LAK on r2SCAN geometries predicts that an O atom (bonded to 1 In, 2 Ga and 1 Zn; 3.40 Å from the defect) at interstitial H (charge -1; as H on metal; nearest metals Ga at 1.7 Å, Zn at 1.8 Å, Zn at 2.6 Å, In at 3.0 Å and Ga at 3.1 Å) in amorphous InGaZnO4 (cooled at 270 K/ps) (remark: such values missed their lab check; a learned potential made the glass; usually not the lowest form at this charge) has a ¹⁷O quadrupolar coupling constant C_Q of 0.88 MHz.